Computed values

## theta-Al2O3 (space group C2/m), N on O's site next to interstitial H, charge +1, spin 1/2, on the O site with 3 Al at a mean 1.79 Å, about C1 symmetry, nucleus: Al with 3 O at 1.75 to 1.79 Å and 1 N at 1.83 Å, 1.83 Å from the atom with the most spin
PBEsol on HSE06 geometries results
remark: this charge is never the stable one; the isotropic part lacks core polarization
²⁷Al isotropic hyperfine coupling constant: -29.8 MHz
b(²⁷Al) = (A∥ − A_iso)/2: -0.84 MHz

## wurtzite AlN, oxygen–sulfur defect pair (O_N–S_N), charge +1, spin 1/2, about C1 symmetry, nucleus: Al with 2 N at 1.86 to 1.87 Å, 1 O at 1.97 Å and 1 S at 2.28 Å, with the most spin
DD-PBE0 on HSE06 geometries results
remark: this charge is never the stable one; the isotropic part lacks core polarization
²⁷Al isotropic hyperfine coupling constant: 412 MHz
b(²⁷Al) = (A∥ − A_iso)/2: 30.2 MHz

## Hf1 O4 Zr1 (space group Pc), aluminum–aluminum defect pair (Al_Hf–Al_Zr), polar orthorhombic phase, Hf and Zr in alternate (001) planes, charge -1, spin 1/2, about C1 symmetry, nucleus: Al with 6 O at 1.90 to 2.16 Å, part of the defect, 4.28 Å from the atom with the most spin
HSE06 hybrid DFT results
remark: this charge is never the stable one; the isotropic part lacks core polarization
²⁷Al isotropic hyperfine coupling constant: -0.10 MHz
b(²⁷Al) = (A∥ − A_iso)/2: 0.22 MHz

## rutile SnO2, aluminum–aluminum defect pair (Al_Sn–Al_Sn), charge -1, spin 1/2, about Cs symmetry, nucleus: Al with 6 O at 1.89 to 2.11 Å, part of the defect, 2.11 Å from the atom with the most spin
PBEsol on HSE06 geometries results
remark: the isotropic part lacks core polarization
²⁷Al isotropic hyperfine coupling constant: -14.1 MHz
b(²⁷Al) = (A∥ − A_iso)/2: 0.43 MHz

## zircon-type HfSiO4, aluminum–phosphorus defect pair (Al_Si–P_Si), charge +1, spin 1/2, about Cs symmetry, nucleus: Al with 4 O at 1.70 to 1.81 Å, part of the defect, 1.81 Å from the atom with the most spin
HSE06 hybrid DFT results
remark: the isotropic part lacks core polarization
²⁷Al isotropic hyperfine coupling constant: -21.9 MHz
b(²⁷Al) = (A∥ − A_iso)/2: 1.45 MHz

## monoclinic ZrO2 (space group P21/c), aluminum–aluminum defect pair (Al_Zr–Al_Zr), charge -1, spin 1/2, about C1 symmetry, nucleus: Al with 4 O at 1.84 to 1.88 Å, part of the defect, 2.65 Å from the atom with the most spin
HSE06 hybrid DFT results
remark: this charge is never the stable one; the isotropic part lacks core polarization
²⁷Al isotropic hyperfine coupling constant: -11.9 MHz
b(²⁷Al) = (A∥ − A_iso)/2: 0.35 MHz